HSE06 hybrid DFT run on Sr2CaUAs4 in P2/m, No. 10 finished: largest magnitude of the magnetisation integrated over one U-centred atomic sphere = 1.30 μB, largest magnitude of the magnetisation integrated over one As-centred atomic sphere = 0.17 μB
HSE06 hybrid DFT run on NH4NaMnP2O7·3H2O in Cc, No. 9 finished: largest magnitude of the magnetisation integrated over one Mn-centred atomic sphere = 4.29 μB
HSE06 hybrid DFT run on Li3CuF7 in Cm, No. 8 finished: largest magnitude of the magnetisation integrated over one Cu-centred atomic sphere = 0.78 μB, largest magnitude of the magnetisation integrated over one F-centred atomic sphere = 0.19 μB
HSE06 hybrid DFT run on Li2Fe(PO4)2 in P-1, No. 2 finished: largest magnitude of the magnetisation integrated over one Fe-centred atomic sphere = 4.13 μB, largest magnitude of the magnetisation integrated over one O-centred atomic sphere = 0.36 μB